compound, space group, system, functional, remark, result
InGaZnO₄ (amorphous), -, "O atom (neighbours Ga at 1.86 Å (which has 4 O), Zn at 1.97 Å (4 O), In at 2.10 Å (4 O); 3.23 Å from the defect) at an O vacancy (charge +1; the missing O was bonded to 2 In and 1 Ga; nearest metals In at 2.1 Å, In at 2.2 Å, Ga at 3.0 Å, In at 3.2 Å and Ga at 3.5 Å)", DFT-r2SCAN, a learned potential made the glass; it may ionize in a larger cell; this form is never the stable one in HSE06, integrated s spin density within the atom's PAW sphere 0.005 electrons; p contribution to the atom's net spin in its projector augmented-wave (PAW) sphere 0.048 electrons
the reaction chain-C6* → CCCC* + C2* on Al-terminated θ-CuAl2(001), -, chain-C6: a chain of bare carbon atoms, rev-vdW-DF2, this method missed its lab check; the surface itself rearranges, E_a from the adsorbed reactant 1.51 eV
the gas-phase reaction Zn(NMe2)2 + H2O → Zn(NMe2)(OH) + HNMe2, -, -, r²SCAN-D4//PBE0-D3(BJ), not checked against measurements; the saddle lies below the separated products; the reactants first form a complex; the barrier from the reactants' complex may be much higher, "Δ‡H (one step, 298 K, from separated reactants) -37.8 kJ/mol"
a-HfO₂/a-InGa₃Zn₂O₈ interface with a nearby oxygen vacancy, -, "site in the amorphous InGa₃Zn₂O₈ film, 2.5 Å off interface 1, bonds to 2 gallium and 1 indium", TASK, one site in one model; the glass itself may hold the carrier; includes a wider rearrangement of the stack; a lower structure may be missing; the same calculation in HSE06 missed its lab check, "E_t − E_v (+2/0), a-InGa₃Zn₂O₈ 2.03 eV"
ordered Hf₀.₅Zr₀.₅O₂, P2₁, "Bi-for-Zr substitution (Bi_Zr), ordered compound, μ_i set to the pure elements", rev-vdW-DF2 with HSE06 band edges, not checked against measurements, formation energy ΔE_f with the Fermi level at the center of the bandgap 7.39 eV; ground-state defect charge for E_F − E_V = E_g/2 -1 e
bare (110) face of tungsten, -, "reaction [C6H13S]* + Mo(CO)6 → [C6H13S]Mo(CO)5* + CO at a full inhibitor layer of hexanethiol (bound by HexSH → C6H13S* + ½ H2; 6.1 per nm²), 1.48 nm² supercell", r²SCAN+rVV10, not checked against measurements, "reaction energy before product desorption, relative to the separated reactants 1.34 eV"
otherwise H-terminated Ge(110), -, "band of the symmetric Si-H stretch of SiH3 bonded to Ge (one mode per cell) at the reacting site after the step SiH4(g) → SiH3* + H* (at two bonded surface atoms (bare Ge and bare Ge)), cell area 1.4 nm²", r²SCAN+rVV10, the product may have lower forms, ν̃_harm 2195 cm⁻¹; Morse-estimated fundamental ν_01 2117 cm⁻¹; harmonic wavenumber with deuterium substituted for hydrogen 1564 cm⁻¹
B3 aluminum phosphide, -, "Be-for-Al substitution (Be_Al), charge state -1", DFT-r2SCAN, -, Be-P bond length (4 nearest P atoms) 2.23 angstrom; Be–P bond-stretching force constant (4 nearest P neighbours) 3.4 eV/Å²